Measurements on ZrO2 (phase not stated) find a band gap of 5.8 eV (indirect). Calculations on rutile-type ZrO2 in P42/mnm with r²SCAN+rVV10 yield a calculated band gap of 4.12 eV. Calculations on trigonal GaAlN2 in P3m1, trigonal with B3LYP yield a calculated band gap of 4.53 eV.